| formula | symmetry | theory | bulk modulus [GPa] |
|---|---|---|---|
| TaAl | P-6m2 | PET-OMAD-S (machine-learned potential) | 162 |